Computed values

Compound & Symmetry & Theory & Result \\
\hline
Co$_{10}$FeMn$_3$ & Pm, no. 6 & PBEsol & mean distance from Mn to its 12 nearest neighbours 2.434 Å; mean distance from Fe to its 12 nearest neighbours 2.434 Å \\
MnFeIr6 & P4/mmm & PBEsol & mean distance from Mn to its 12 nearest neighbours 2.653 Å; mean distance from Fe to its 12 nearest neighbours 2.669 Å \\
Pb$_3$CuMn$_2$Sc$_3$ & Amm2, no. 38 & PBEsol & mean distance from Mn to its 12 nearest neighbours 3.022 Å \\
MnB$_3$ & C2/m, no. 12 & r²SCAN & mean distance from Mn to its 12 nearest neighbours 2.210 Å \\
FeMn2Co3Pt4 & Amm2 & PBEsol & mean distance from Mn to its 12 nearest neighbours 2.658 Å \\